DFT results

Q: What does r²SCAN give for AgMoO₃ in Pm3̄m?
A: The density of states within about 0.2 eV of the Fermi energy is 0.230 states/eV per atom.

Q: What does r²SCAN give for MoW₃ in Fm3̄m (on the lattice of Nb3Mo)?
A: The density of states within about 0.2 eV of the Fermi energy is 0.486 states/eV per atom.